DFT results

1. Lu2UO6 (space group P321), (11-21) surface: r2SCAN meta-GGA surface energy 1.09 J/m2
2. Ca2NbO4(111) slab (space group Pbam): r2SCAN meta-GGA surface energy 0.97 J/m2
3. HgCd4Te5(121) slab (space group I-4): r²SCAN+rVV10 surface energy 0.44 J/m2
4. Ag2BeSiSe4(103) slab (space group I-4): r2SCAN meta-GGA surface energy 0.45 J/m2
5. Mg2In2Se5(0001) slab (space group P-3m1): r²SCAN+rVV10 surface energy 0.13 J/m2
6. Tl3TaO4 (space group P63), (12-30) surface: r2SCAN meta-GGA surface energy 0.15 J/m2
7. Nb3Te4(11-20) slab (space group P6_3/m): r²SCAN+rVV10 surface energy 0.80 J/m2
8. Pt3AuBi8(2-1-13) slab (space group R-3): r2SCAN meta-GGA surface energy 0.61 J/m2
9. Mg2InTaO6(10-17) slab (space group R3): r2SCAN meta-GGA surface energy 1.45 J/m2
10. GeSi7(211) slab (space group P-43m): r2SCAN meta-GGA surface energy 1.53 J/m2
11. Mg4ZnIn3(103) slab (space group P4/mmm): r²SCAN+rVV10 surface energy 0.73 J/m2
12. Na2ZnPtO4(10-1) slab (space group P2/m): r2SCAN meta-GGA (remark: may be polar) surface energy 1.18 J/m2
13. Sr4SnN4(-113) slab (space group P-1): r2SCAN meta-GGA surface energy 0.79 J/m2
14. Nb4Co4Si7(301) slab (space group I4/mmm), without spin polarization: r2SCAN meta-GGA surface energy 2.42 J/m2
15. MgHgSi2P4 (space group I-4), (102) surface: r²SCAN+rVV10 surface energy 0.97 J/m2
16. AgPN2(213) slab (space group I-42d): r2SCAN meta-GGA (remark: may be polar) surface energy 1.64 J/m2